Cu6WSiS8 in P63mc
functional: DFT (r2SCAN)
phonon cutoff frequency: 512 1/cm
mean phonon frequency: 225 1/cm
Debye temperature ΘD based on the mean phonon frequency ⟨ω⟩: 432 K
maximum phonon gap width Δω_max: 51 1/cm
phonon zero-point energy EZP: 41.9 meV/atom
heat capacity per unit mass at constant volume and 298 K: 0.417 kJ/(kg K)